HSE06 with spin–orbit coupling predicts that ScAgBaS₃ in P2₁/m has an undoped Seebeck coefficient α at 900 K (scattering rate ∝ DOS) of -662 μV K⁻¹.